Simulation summary

According to DFT-PBEsol, Ba1 Cl4 Sr1 [P4/nmm, #129] (SL with (m, n) = (2, 2)) has a modulus of rigidity (Hill average) of 13.55 GPa, an isotropic Young's modulus in the Voigt–Reuss–Hill (VRH) scheme of 36.09 GPa, a Poisson's ratio from the Hill-averaged bulk and shear moduli of 0.332, a polycrystalline longitudinal sound velocity of 3.955 km/s, a polycrystalline transverse sound velocity of 1.984 km/s and an elastic-constant Debye temperature T_D of 214.4 K.